Simulation summary

Within PET-OMAD-S+D3(BJ) (machine-learned potential), In$_{3}$AlAsSb$_{3}$ (space group Cm, No. 8) is found to have a shear modulus (Hill average) of 21.39 GPa, a Young's modulus (Hill average) of 56.32 GPa, a highest zone-centre vibration of the computed cell of 321.2 cm⁻¹, a Poisson's ratio (Hill average) of 0.317, a Vickers hardness (empirical estimate) of 3.230 GPa and a longitudinal speed of sound in a polycrystal of 3.789 km/s.
WMoGa (space group I4mm, No. 107) was studied in PET-OMat-S (machine-learned potential), where its shear modulus (Hill average) equals 84.72 GPa, its Young's modulus (Hill average) equals 222.4 GPa, its elastic constant C11 equals 286.2 GPa, its elastic constant C12 equals 163.7 GPa, its elastic constant C13 equals 153.9 GPa and its elastic constant C33 equals 267.0 GPa.
Within PET-OMAD-S (machine-learned potential), SiGeC$_{2}$ (space group P-4m2, No. 115) is found to have a shear modulus (Hill average) of 157.8 GPa, a Young's modulus (Hill average) of 373.0 GPa, a highest zone-centre vibration of the computed cell of 790.7 cm⁻¹, an energy of mixing from SiC and GeC in the F-43m structure of 14.36 meV/atom, a Poisson's ratio (Hill average) of 0.182 and a longitudinal speed of sound in a polycrystal of 9.322 km/s.
Within MACE-MPA-0 (machine-learned potential), Mg$_{2}$Cu$_{2}$Al (space group Immm, No. 71) is found to have a shear modulus (Hill average) of 33.36 GPa, a Young's modulus (Hill average) of 86.24 GPa, a Poisson's ratio (Hill average) of 0.292, a longitudinal speed of sound in a polycrystal of 5.329 km/s, a transverse speed of sound in a polycrystal of 2.886 km/s and an elastic Debye temperature of 374.4 K.